## amorphous In-Ga-O with In:Ga = 1:5, Ga atom (bonded to 5 O at 1.85 to 1.99 Å), quenched, defect-free, sample ID 6
r2SCAN with semicore states results
remark: such values missed their lab check; a learned potential made the glass
⁷¹Ga NMR quadrupolar coupling parameter C_Q: 10.4 MHz

## amorphous Ga-Zn-O with Ga:Zn = 2:1, Ga atom (bonded to 4 O; 3.70 Å from the defect) at an O vacancy with one H 2.3 Å away (charge -1; as H on metal; the missing O was bonded to 2 Ga and 1 Zn; the metals nearest to the vacant site are Zn at 1.2 Å, Ga at 1.7 Å, Ga at 2.5 Å, Ga at 3.0 Å and Ga at 3.1 Å)
HSE06 on r2SCAN geometries results
remark: such values missed their lab check; a learned potential made the glass; metals trap two of the electrons; the sign means little, as η is near 1
⁷¹Ga NMR quadrupolar coupling parameter C_Q: 18.4 MHz

## amorphous Ga-Zn oxide (Ga:Zn = 1:2), Ga atom (bonded to 4 O; 3.58 Å from the defect) at interstitial H (charge -1; as H on metal; nearest metals Zn at 1.6 Å, Zn at 1.7 Å, Ga at 2.7 Å, Zn at 3.0 Å and Ga at 3.5 Å)
r2SCAN meta-GGA results
remark: such values missed their lab check; a learned potential made the glass; usually not the lowest form at this charge; includes a lasting rearrangement of the glass
⁷¹Ga NMR quadrupolar coupling parameter C_Q: -4.1 MHz
electric-field-gradient (EFG) asymmetry η: 0.51

## amorphous Ga2O3, Ga atom (bonded to 4 O; 3.74 Å from the defect) at an O vacancy (charge +2; the missing O was bonded to 3 Ga; nearest metals Ga at 1.6 Å, Ga at 2.5 Å, Ga at 2.7 Å, Ga at 3.2 Å and Ga at 3.3 Å)
HSE06 on r2SCAN geometries results
remark: such values missed their lab check; a learned potential made the glass
⁷¹Ga NMR quadrupolar coupling parameter C_Q: -11.3 MHz